* Ti3TlC (Pm-3m): r2SCAN average Ti Bader charge 1.34 e, average Tl Bader charge -1.70 e, average C Bader charge -2.32 e
* MgFe4(PO4)4 (P-1): r2SCAN+U shifted to the HSE06 gap calculated absorption onset relative to the band gap 1.33 eV, direct absorption edge (α = 10 μm⁻¹) 2.81 eV, α at 589 nm (direct transitions only) 0.067 per μm, theoretical maximum power conversion efficiency of a 0.5 μm thick solar cell from direct absorption 7.2 %
* Sr2Cu2US5 (C2/m): r2SCAN effective density of states for holes at T = 300 K 3.5e+20 per cm³, E(VB) − E(VB−1) in the spin channel of the valence-band maximum 0.04 eV, energy distance to the opposite-spin VBM 0.33 eV
* La3Cu2Al7 (R-3m): r2SCAN mean La Bader volume 23.0 Å^3, mean Cu Bader volume 21.3 Å^3, mean Al Bader volume 18.3 Å^3
* Ni15CuAl4 (P4/mmm): r2SCAN shortest Ni–Cu bond length 2.48 Å, Ni–Ni nearest-neighbor distance 2.48 Å, shortest Ni–Al bond length 2.49 Å
* Na2TlYCl6 (R-3): r2SCAN+rVV10 occupation n_6s per Tl atom 2.0, VBM-referenced center of mass of the occupied Tl 6s partial DOS -2.67 eV, occupation n_6p per Tl atom 0.7, occupation n_4d per Y atom 1.6, occupation n_3p per Cl atom 5.6, VBM-referenced center of mass of the occupied Cl 3p partial DOS -1.73 eV
* Ag2PoI4 (I4/m): r2SCAN+rVV10 m* of holes parallel to the (001) plane 1.9 m_e, m_h* along c 7.6 m_e
* Zn2In2O5 (P63/mmc): r2SCAN shifted to the HSE06 gap refractive index extrapolated to infinite wavelength 1.98, electronic part of the relative permittivity (ε_el) 3.94, refractive index at 589 nm 2.09, birefringence in the long-wavelength limit 0.034, birefringence at 589 nm 0.035, direct absorption edge (α = 1 μm⁻¹) 2.53 eV; vs observed: Zn2In2O5 (phase not stated): refractive index 2.4 (film, approximate value)
* Ag5Sb (C2/m), 121Sb Mössbauer spectrum: r2SCAN Sb isomer shift relative to InSb -1.65 mm/s, Sb Mössbauer quadrupole coupling constant e²qQ 1.65 mm/s, EFG tensor eigenvalue V_zz for Sb -3.77 ×10²¹ V/m², η_Q(Sb) 0.06
* K3Cu2ZnF9 (P-3m1): r2SCAN volume 13 Å3/atom
* RbAgMgSe2 (Cmme): r2SCAN+rVV10 average Rb Bader charge 0.83 e, average Ag Bader charge 0.14 e, average Mg Bader charge 1.64 e, average Se Bader charge -1.30 e
* Bi10Mo3O24 (C2): r2SCAN single-crystal elastic constant C44 35.1 GPa, single-crystal elastic constant C55 30.2 GPa, single-crystal elastic constant C66 29.2 GPa, single-crystal elastic constant C15 10.2 GPa, single-crystal elastic constant C25 -3.6 GPa, single-crystal elastic constant C35 1.6 GPa
* AgC2S2O6F6 (P-1): r2SCAN+rVV10 single-crystal elastic constant C44 9.1 GPa, single-crystal elastic constant C55 3.2 GPa, single-crystal elastic constant C66 7.9 GPa, single-crystal elastic constant C14 -0.8 GPa, single-crystal elastic constant C15 0.8 GPa, single-crystal elastic constant C16 1.0 GPa
* Ca2Ag3InAl4 (P-4m2): r2SCAN ħω_p 5.70 eV, r.m.s. Fermi speed 8.13 ×10⁵ m/s, product of resistivity and mean free path 12.5 ×10⁻¹⁶ Ω m², lowest free-carrier plasma energy 5.07 eV, largest principal value of ω_p 5.99 eV, resistivity × MFP along the best axis 11.1 ×10⁻¹⁶ Ω m²
* Rb5NpO6 (C2/m): r2SCAN single-crystal elastic constant C44 9.1 GPa, single-crystal elastic constant C55 23.8 GPa, single-crystal elastic constant C66 17.1 GPa, single-crystal elastic constant C15 8.7 GPa, single-crystal elastic constant C25 -2.2 GPa, single-crystal elastic constant C35 3.2 GPa
* MgPt5Te (P4/mmm): r2SCAN spectral extent of optical hyperbolicity 0.00 eV, ⟨ε_2^inter⟩ (800–2500 nm) 64